Calculated properties

Crystal  Theory  Remark  Density of states within about 0.2 eV of the Fermi level [states/eV per atom]
PdCoO2 delafossite  PBEsol  doubtful  0.164